Computed values

According to r²SCAN, substitutional N on an O site with added H near the amorphous HfO$_2$/amorphous InGaZn$_4$O$_7$ interface (6.7 Å into the a-InGaZn$_4$O$_7$ from interface 1) (remark: one site in one model; the glass itself may hold the carrier; the passivant doesn't stay bonded at the defect; includes a wider rearrangement of the stack; an unsure charge correction; its depth differs with its charge; the same calculation in HSE06 missed its lab check) has a thermodynamic transition level ε(+6/0) relative to the valence band maximum of amorphous InGaZn$_4$O$_7$ of 0.86 eV.

At the HSE06 level, interstitial fluorine near the interface between amorphous Al$_2$O$_3$ and the underlying amorphous InGaZn$_4$O$_7$ (7.0 Å deep in a-InGaZn$_4$O$_7$ from interface 1, coordination 1 In + 1 Zn (q = +1), 1 In + 1 Zn (q = -1)) (remark: one site in one model; a metastable level; the glass itself may hold the carrier; involves a charge at which the stack's own anions bond to each other; this method missed its lab check) shows a thermodynamic transition level ε(+1/0) relative to the valence band maximum of amorphous InGaZn$_4$O$_7$ of 1.67 eV, a (+1/0) charge transition level below the CBM of amorphous InGaZn$_4$O$_7$ of 0.81 eV, a thermodynamic transition level ε(+1/0) relative to the valence band maximum of amorphous Al$_2$O$_3$ of 1.32 eV and a (+1/0) charge transition level below the CBM of amorphous Al$_2$O$_3$ of 4.12 eV.